Calculated properties

Crystal  Symmetry  Theory  Hole eff. mass (directional harmonic avg.) [m0]
BiSbS₂I₂  Pmn2₁  r²SCAN+D3(BJ)  0.646